Within HSE06 hybrid DFT, Ba$_2$V$_3$PF$_{24}$ [R3] (without spin polarization) is found to have a ΔH$_f$ of -3.1 eV atom⁻¹.